1. indium zinc oxide (amorphous, 1 In per 5 Zn), O atom (of a hydroxyl; neighbours Zn at 2.06 Å (which has 4 O), Zn at 2.07 Å (4 O), Zn at 2.09 Å (4 O); H at 0.970 Å; 0.97 Å from the defect) at interstitial H (charge +1; as a hydroxyl; nearest metals Zn at 2.4 Å, Zn at 2.5 Å, Zn at 2.5 Å, Zn at 2.6 Å and Zn at 2.7 Å): r2SCAN meta-GGA (remark: such values missed their lab check; a learned potential made the glass; includes a lasting rearrangement of the glass) ¹⁷O quadrupole coupling constant (C_Q) -6.28 MHz, quadrupolar asymmetry parameter η_Q 0.44
2. freestanding (110)-oriented HfO2 thin film 8 cation layers thick, cut from the ferroelectric orthorhombic Pca2_1 phase, top and bottom surfaces each with 1 adsorbed H2O per 36 Å² cell, polar direction c: r²SCAN+rVV10 (remark: not checked against measurements; sensitive to the arrangement of H; the k-mesh can miss a band edge) EA (bulk band edge, mean of both faces) 1.50 eV